compound & case & method & remark & segregation energy from a substitutional site in bulk Mo (negative if bound) (most stable site) [eV] \\
\hline
Bi segregated at the Σ5 (310)[001] symmetric tilt grain boundary in bcc Mo & one solute atom per 0.78 nm² & RPBE & the same calculation in r2SCAN missed its lab check & -1.28 \\